Calculated properties

HSE06 predicts that Pb6SSe4Te (#156) (remark: doubtful) has a reciprocal of the direction-averaged inverse hole effective mass of 0.141 mₑ. r2SCAN gives AlPOSe3 (#1) a reciprocal of the direction-averaged inverse hole effective mass of 1.189 mₑ. r2SCAN predicts that LiTiNO (#59) (remark: doubtful) has a reciprocal of the direction-averaged inverse hole effective mass of 0.371 mₑ. HSE06 gives AgAuAl2Se4 (#82) a reciprocal of the direction-averaged inverse hole effective mass of 0.445 mₑ. MS0 predicts that CdBeZn2O4 (I-42m) has a reciprocal of the direction-averaged inverse hole effective mass of 0.747 mₑ. PBEsol+U+D3(BJ) gives Li2HfBr6 (#148) a reciprocal of the direction-averaged inverse hole effective mass of 1.382 mₑ. EV93 predicts that Cd3BiClI2 (#6) has a reciprocal of the direction-averaged inverse hole effective mass of 0.123 mₑ. PBEsol+D3(BJ) predicts that Cd2ZnSeTeS (#9) has a reciprocal of the direction-averaged inverse hole effective mass of 0.281 mₑ and a maximum zone-centre vibrational frequency of the computational cell of 335.1 1/cm. HSE12 predicts that CsHHfF6 (#1) (remark: doubtful) has a reciprocal of the direction-averaged inverse hole effective mass of 7.511 mₑ. PBEsol+D3 gives ordered Mg0.2Zn0.8Se0.6Te0.4 (#8) a reciprocal of the direction-averaged inverse hole effective mass of 0.256 mₑ. mBEEF predicts that InBiV2O8 (#119) has a reciprocal of the direction-averaged inverse hole effective mass of 1.365 mₑ. PBEsol gives CsPdO6Cl (#149) (remark: doubtful: two programs disagree under PBEsol) a reciprocal of the direction-averaged inverse hole effective mass of 4.626 mₑ. PBEsol gives Ba3PCl3 (#221) a reciprocal of the direction-averaged inverse hole effective mass of 0.336 mₑ, a G_VRH of 17.84 GPa, an isotropic Young's modulus in the Voigt–Reuss–Hill (VRH) scheme of 45.22 GPa, an elastic stiffness coefficient c11 of 78.14 GPa and an elastic stiffness coefficient c12 of 9.48 GPa. PBEsol predicts that ordered ZnSe0.8Te0.2 (#44) has a reciprocal of the direction-averaged inverse hole effective mass of 0.234 mₑ, a G_VRH of 27.74 GPa, an isotropic Young's modulus in the Voigt–Reuss–Hill (VRH) scheme of 72.32 GPa, a ν (Hill average) of 0.304, a polycrystalline longitudinal sound velocity of 4.242 km s⁻¹ and a polycrystalline transverse sound velocity of 2.252 km s⁻¹. LDA gives AgCuAl2Te4 (#121) a reciprocal of the direction-averaged inverse hole effective mass of 0.202 mₑ, a G_VRH of 22.25 GPa, an isotropic Young's modulus in the Voigt–Reuss–Hill (VRH) scheme of 59.36 GPa, an elastic stiffness coefficient c11 of 78.25 GPa and an elastic stiffness coefficient c12 of 51.13 GPa. r²SCAN+D3(BJ)-ATM predicts that BaAgAsO4 (#63) has a reciprocal of the direction-averaged inverse hole effective mass of 1.576 mₑ. PBEsol predicts that MgCu2SiS2Te2 (#5) (remark: doubtful) has a reciprocal of the direction-averaged inverse hole effective mass of 0.393 mₑ. TASK gives Cd4PbS5 (#160) (remark: doubtful) a reciprocal of the direction-averaged inverse hole effective mass of 1.198 mₑ. TASK gives OsAs4 (#20) a reciprocal of the direction-averaged inverse hole effective mass of 0.454 mₑ. HSE06 gives CaLaZnSbO6 (#8) (remark: doubtful) a reciprocal of the direction-averaged inverse hole effective mass of 0.937 mₑ. r2SCAN gives Mn2Pb3Se2Te3 (#160) (remark: not the ground state) a reciprocal of the direction-averaged inverse hole effective mass of 0.140 mₑ and a largest atomic spin magnetic moment of 4.654 μB. PBEsol gives ordered Na0.5Li0.5CaAs0.5P0.5 (#25) (periodic 1/1 multilayer) (remark: doubtful) a reciprocal of the direction-averaged inverse hole effective mass of 2.575 mₑ. MS0 gives RbCu3SSe (P3m1) a reciprocal of the direction-averaged inverse hole effective mass of 0.606 mₑ. PBEsol predicts that BaSrSn (#129) has a reciprocal of the direction-averaged inverse hole effective mass of 0.209 mₑ. mBJ gives CuAgCdSiSe2Te2 (#1) a reciprocal of the direction-averaged inverse hole effective mass of 0.415 mₑ. HSE06 gives MgCd2Hg2O5 (P1) a reciprocal of the direction-averaged inverse hole effective mass of 0.520 mₑ. r2SCAN gives ordered Na3AlAs0.5P1.5 (#8) (remark: doubtful) a reciprocal of the direction-averaged inverse hole effective mass of 1.572 mₑ. AK13 predicts that Li4CuNI2 (#71) (remark: doubtful) has a reciprocal of the direction-averaged inverse hole effective mass of 1.504 mₑ. SOGGA gives Mg2Hg4SeS5 (#8) a reciprocal of the direction-averaged inverse hole effective mass of 0.202 mₑ and a ΔH_mix relative to MgHg2S3 (Imm2) and MgHg2Se3 (Imm2) of 7.374 meV per atom. r2SCAN gives TiSnPtSe6 (#8) a reciprocal of the direction-averaged inverse hole effective mass of 0.444 mₑ. PBEsol gives ordered In0.25Ga0.5Al0.25As0.25Sb0.75 (#8) (remark: doubtful: the gap is so narrow that the bands may be inverted) a reciprocal of the direction-averaged inverse hole effective mass of 0.048 mₑ. r²SCAN+D3(BJ) predicts that ScClBr2 (C2/m) has a reciprocal of the direction-averaged inverse hole effective mass of 1.161 mₑ and a maximum zone-centre vibrational frequency of the computational cell of 326.2 1/cm.